DFT results

Crystal  Symmetry  Case  Theory  Remark  Result
In6AlSb7  I-4m2  neutral Va(Sb) (site 4 of 4), 28-atom supercell  HSE06 hybrid DFT  -  calculated gap between filled and empty levels 0.000 eV
Al4P3As  Amm2  neutral Va(As), 32-atom supercell  GW (G0W0@r2SCAN)  doubtful  calculated gap between filled and empty levels 0.463 eV
Ga4Al3AsSb6  P1  neutral Va(Ga) (site 4 of 4), 42-atom supercell  HSE12s  doubtful: a hybrid seldom loses a moment, so this one has probably kept a false state from its start  calculated gap between filled and empty levels 0.000 eV; net spin moment of the cell 0.000 μB; largest spin moment on one atom 0.006 μB
In2PSb  P3m1  neutral Sb vacancy (site 1 of 3), 36-atom cell  HSE06 hybrid DFT  -  calculated gap between filled and empty levels 0.000 eV